Task: estimate the r2SCAN + Boltzmann transport (3- and 4-phonon and isotope scattering) result for zinc telluride (ZnTe) (T = 300 K, BTE-RTA).
Answer: phonon mean free path Λ corresponding to a normalized cumulative thermal conductivity of 10% 20 nm, phonon mean free path Λ corresponding to a normalized cumulative thermal conductivity of 50% 370 nm and phonon mean free path Λ corresponding to a normalized cumulative thermal conductivity of 90% 1700 nm

Task: estimate the HSE06 (partly with r2SCAN force constants) + Boltzmann transport (3- and 4-phonon and isotope scattering) result for gallium(III) arsenide (GaAs) (T = 300 K, BTE-RTA).
Answer: phonon mean free path Λ corresponding to a normalized cumulative thermal conductivity of 10% 26 nm, phonon mean free path Λ corresponding to a normalized cumulative thermal conductivity of 50% 210 nm and phonon mean free path Λ corresponding to a normalized cumulative thermal conductivity of 90% 2000 nm